[r2SCAN+rVV10] RhLiRb2Br6 in P-3m1: mean Bader basin volume (Rb) = 29.0 Å³, mean Bader basin volume (Li) = 3.6 Å³, mean Bader basin volume (Rh) = 14.5 Å³, mean Bader basin volume (Br) = 35.3 Å³
[r2SCAN] SrCaRu2Si4 in Pm: mean Bader basin volume (Sr) = 17.5 Å³, mean Bader basin volume (Ca) = 13.6 Å³, mean Bader basin volume (Ru) = 21.7 Å³, mean Bader basin volume (Si) = 18.7 Å³
[r2SCAN+rVV10] Cs2Cd2Se2S in C2/m: mean Bader basin volume (Cs) = 38.7 Å³, mean Bader basin volume (Cd) = 21.2 Å³, mean Bader basin volume (Se) = 38.6 Å³, mean Bader basin volume (S) = 32.2 Å³
[r2SCAN] InY2B2 in Cmmm: mean Bader basin volume (Y) = 16.1 Å³, mean Bader basin volume (In) = 33.2 Å³, mean Bader basin volume (B) = 13.2 Å³
[r2SCAN] LuAlO3 (LuAP) in Cmcm: mean Bader basin volume (Lu) = 11.8 Å³, mean Bader basin volume (Al) = 3.7 Å³, mean Bader basin volume (O) = 15.0 Å³
[r2SCAN] Al2MgY3 in P4/mmm: mean Bader basin volume (Y) = 19.3 Å³, mean Bader basin volume (Mg) = 25.4 Å³, mean Bader basin volume (Al) = 32.4 Å³
[r2SCAN] Pd3Sc2Ca in P4/mmm: mean Bader basin volume (Ca) = 14.1 Å³, mean Bader basin volume (Sc) = 10.8 Å³, mean Bader basin volume (Pd) = 26.4 Å³
[r2SCAN+rVV10] TmSrLiCl6 in P-31c: mean Bader basin volume (Li) = 3.6 Å³, mean Bader basin volume (Sr) = 19.1 Å³, mean Bader basin volume (Tm) = 13.7 Å³, mean Bader basin volume (Cl) = 33.0 Å³